Calculations on the (110) surface of zinc-blende CdTe (F-43m) (11.7 Å film) with LDA yield a specific surface energy of 0.34 J m-2.
With PET-OMAD-S (machine-learned potential), we obtain for a 2D slab of Bi2 Sb2 Se5 Te1 an alloy formation energy referenced to the corresponding BiSbTe3 and BiSbSe3 sheets of 21.16 meV atom⁻¹.
As measured, Sb2OS2 (kermesite, P-1) has a density of 4.6 g/cm³. With PBE+D3(BJ), we obtain for antimony oxysulfide (Sb2OS2) (P4/nmm) an a of 3.832 Å, a unit-cell edge length c of 13.40 Å, a mass density of 5.461 g/cm3, an average nearest-neighbor distance ⟨dNN⟩ of 2.425 Å and an average interlayer distance d of 13.40 Å.
Calculations on the (010) surface of GeSiO4 (Pc) (14.1 Å film) with HSE06@PBE yield a calculated min. direct gap of 4.915 eV.
With PBE+rVV10L, we obtain for a 2D slab of In2 S1 Se1 (R3m) (4L) (remark: doubtful) an ionization potential (IP) of 5.34 eV.
Calculations on a neutral Bi-on-Ru antisite in Bi2Ru2O7 (I41/amd) (44-atom cell, from the pure elements) with LDA (remark: doubtful) yield an E_f of 1.25 eV.
Calculations on the (110) facet of half-Heusler ScNiSb (t_film = 19.2 Å) with r2SCAN yield an ionization potential (IP) of 3.91 eV.
Calculations on the (111) facet of nickel (Ni) (t_film = 12.2 Å) with LDA (VWN) yield a net magnetization of 0.65 μB per atom.
With PET-OMat-S (machine-learned potential), we obtain for the (110) facet of Pd1 Sn1 Th1 (F-43m) (t_film = 9.5 Å) a specific surface energy of 1.21 J m-2.
With PBE, we obtain for a (0001)-oriented slab of elemental silver (Ag) (about 12 Å thick, with gold in place of the outermost silver) a vacuum work function of 4.98 eV.
Experimentally, unstrained Ca2NBr (R-3m) has a = 3.717, c = 21.558 Å. Calculations on Ca2NBr (R-3m) (under +2.25% of biaxial strain in the (0001) plane (on the ordered crystal's own axes)) with PBEsol yield an a of 3.744 Å and a unit-cell edge length c of 20.20 Å.
Calculations on Ge1 Mg2 P6 Si2 Zn1 (Cm) with PBEsol yield a calculated energy band gap of 0.00 eV.